Simulation summary

Crystal	Space group	System	Functional	DOS near EF (about ±0.4 eV) [states/eV per atom]
ordered TiPtSe3.5Te0.5	Pm	neutral Pt_Ti center (site 2 of 2), 24-atom supercell	r2SCAN+rVV10	0.281
MgPd14Sb	P4/mmm	In_Pd center (site 1 of 5), substitution level 1/28	BLYP	1.021